Task: estimate the SCAN+rVV10 result for a Nb-on-Sc substitution in scheelite-type scandium orthovanadate (space group I4₁/a) (1 in 8).
Answer: theoretical occupied-unoccupied gap 0.511 eV

Q: What does GGA-PBEsol give for a neutral As-on-Sb antisite in In₃As₂Sb (space group P6₃mc) (36-atom cell)?
A: The theoretical occupied-unoccupied gap is 0.000 eV.

Q: What does HSE12s give for a Ti-on-Y substitution (site 2 of 2) in ZrY₂CaO₆ (space group R3) (1 in 8)?
A: The theoretical occupied-unoccupied gap is 3.588 eV, the net spin magnetic moment per cell is 1 μB and the maximum local spin moment is 0.873 μB.

Q: What does r²SCAN+D4 give for Ga₃In₃As₂Sb₄ (space group P3m1)?
A: The theoretical occupied-unoccupied gap is 0.000 eV.

Q: What does HSE06+D3(BJ) give for a Pd-on-Cu substitution in CuC₂N₃ (copper(I) dicyanamide) (space group Cmcm) (1 in 6)?
A: The theoretical occupied-unoccupied gap is 1.900 eV.

Task: estimate the HSE result for As substituting for Si (site 9 of 10) in SnGeSi10 (space group P3m1) (1 in 40).
Answer: theoretical occupied-unoccupied gap 0.000 eV

Task: estimate the HISS result for Rh substituting for Be in zinc-blende BeSe (space group F-43m) (1 in 27).
Answer: theoretical occupied-unoccupied gap 2.063 eV, net spin magnetic moment per cell 3 μB and maximum local spin moment 1.855 μB

Q: What does DFT-LDA give for Ga substituting for Sn (next to 4 Ge) in Sn5Ge7Si4 (space group P3m1) (1 in 15)?
A: The theoretical occupied-unoccupied gap is 0.000 eV.

Task: estimate the HSE result for the neutral Se vacancy in Zn₂CdSeTe₂ (space group C222) (24-atom cell).
Answer: theoretical occupied-unoccupied gap 0.000 eV

Task: estimate the HSE result for a neutral O vacancy in MnO2 (space group Fd-3m) (24-atom cell) (remark: not the ground state).
Answer: theoretical occupied-unoccupied gap 0.905 eV, net spin magnetic moment per cell 24 μB and maximum local spin moment 3.053 μB

Task: estimate the DD-RSH-CAM result for Cl substituting for O (next to 1 W) in Ba2WMoO8 (space group I-4) (1 in 16).
Answer: theoretical occupied-unoccupied gap 3.474 eV and net spin magnetic moment per cell 1 μB

Task: estimate the GGA-PBEsol result for a Hg-on-Cd substitution in Bi₂CdCa₂ (space group Cmc2₁) (1 in 6).
Answer: theoretical occupied-unoccupied gap 0.000 eV

Q: What does PBEsol+D3(BJ) give for InGa6Sb7 (space group P1)?
A: The theoretical occupied-unoccupied gap is 0.000 eV.

Task: estimate the HSE result for a neutral In-on-Al antisite (site 2 of 4) in Al₂In₂N₃P (space group Pm) (32-atom cell).
Answer: theoretical occupied-unoccupied gap 0.067 eV

Q: What does HSE give for B substituting for Zn in stannite Cu2ZnSiTe4 (space group I-42m) (1 in 4)?
A: The theoretical occupied-unoccupied gap is 0.000 eV.

Task: estimate the DD-PBE0 result for a Ti-on-W substitution (site 2 of 2) in monoclinic tungstia (space group P2₁/c) (1 in 8).
Answer: theoretical occupied-unoccupied gap 1.988 eV, net spin magnetic moment per cell 2 μB and maximum local spin moment 0.682 μB